First-principles data

Compound  Space group  System  Functional  Change in total cell magnetization due to one vacancy [μB]
CaPb<sub>2</sub>MgO<sub>6</sub>  #148  neutral vacant oxygen site  r²SCAN  0.00
Cu<sub>4</sub>NiAl<sub>3</sub>S<sub>8</sub>  #81  neutral vacant copper site  r²SCAN  0.03
In<sub>2</sub>AlN<sub>3</sub>  #9  neutral vacant nitrogen site  r²SCAN+rVV10  0.00
Ta<sub>4</sub>Ni<sub>2</sub>Pt<sub>3</sub>  #44  neutral vacant nickel site  r²SCAN  0.00